* RaPb3Cl8 (radium lead chloride) (Pm-3m): r²SCAN+rVV10 shifted to the HSE06 gap optical absorption edge at 10 μm⁻¹ (direct transitions only) 5.11 eV, coefficient of direct absorption for 589 nm light 0.00 per μm, η_max of an ideal 0.5 μm thick solar cell (direct transitions only) 0.0 %
* Sr2P7Br (P213): r²SCAN shifted to the HSE06 gap optical absorption edge at 10 μm⁻¹ (direct transitions only) 3.08 eV, coefficient of direct absorption for 589 nm light 0.00 per μm, η_max of an ideal 0.5 μm thick solar cell (direct transitions only) 5.7 %
* BaSr2RhO5 (barium strontium rhodium oxide) (Immm): r²SCAN shifted to the HSE06 gap optical absorption edge at 10 μm⁻¹ (direct transitions only) 1.76 eV, η_max of an ideal 0.5 μm thick solar cell (direct transitions only) 25.2 %
* Ba2BiScO6 (barium bismuth scandium oxide) (Fm-3m): r²SCAN shifted to the HSE06 gap optical absorption edge at 10 μm⁻¹ (direct transitions only) 4.35 eV, coefficient of direct absorption for 589 nm light 0.00 per μm, η_max of an ideal 0.5 μm thick solar cell (direct transitions only) 0.0 %
* Fr2AgAlCl6 (Fm-3m): r²SCAN+rVV10 shifted to the HSE06 gap optical absorption edge at 10 μm⁻¹ (direct transitions only) 6.36 eV, coefficient of direct absorption for 589 nm light 0.00 per μm, η_max of an ideal 0.5 μm thick solar cell (direct transitions only) 0.0 %
* Fr2KErCl6 (francium potassium erbium chloride) (Fm-3m): r²SCAN+rVV10 shifted to the HSE06 gap optical absorption edge at 10 μm⁻¹ (direct transitions only) 6.90 eV, coefficient of direct absorption for 589 nm light 0.00 per μm, η_max of an ideal 0.5 μm thick solar cell (direct transitions only) 0.0 %
* ordered CsHg0.5Zn0.5F3 (Fm-3m): r²SCAN shifted to the HSE06 gap optical absorption edge at 10 μm⁻¹ (direct transitions only) 5.53 eV, coefficient of direct absorption for 589 nm light 0.00 per μm, η_max of an ideal 0.5 μm thick solar cell (direct transitions only) 0.0 %
* Rb2LiNpCl6 (rubidium lithium neptunium chloride) (Fm-3m): r²SCAN+rVV10 shifted to the HSE06 gap optical absorption edge at 10 μm⁻¹ (direct transitions only) 4.91 eV, coefficient of direct absorption for 589 nm light 0.00 per μm, η_max of an ideal 0.5 μm thick solar cell (direct transitions only) 0.1 %
* NaCu2PaCl8 (P-1): r²SCAN+rVV10 shifted to the HSE06 gap optical absorption edge at 10 μm⁻¹ (direct transitions only) 1.95 eV, η_max of an ideal 0.5 μm thick solar cell (direct transitions only) 20.6 %
* LiSc2I6 (lithium scandium iodide) (P-1): r²SCAN+rVV10 shifted to the HSE06 gap optical absorption edge at 10 μm⁻¹ (direct transitions only) 1.55 eV, η_max of an ideal 0.5 μm thick solar cell (direct transitions only) 19.5 %
* K2Tl2S3 (potassium thallium sulfide) (C2/m): r²SCAN+rVV10 shifted to the HSE06 gap optical absorption edge at 10 μm⁻¹ (direct transitions only) 1.35 eV, η_max of an ideal 0.5 μm thick solar cell (direct transitions only) 25.5 %
* Ba2TbSbO6 (Fm-3m): r²SCAN shifted to the HSE06 gap optical absorption edge at 10 μm⁻¹ (direct transitions only) 6.74 eV, coefficient of direct absorption for 589 nm light 0.00 per μm, η_max of an ideal 0.5 μm thick solar cell (direct transitions only) 0.0 %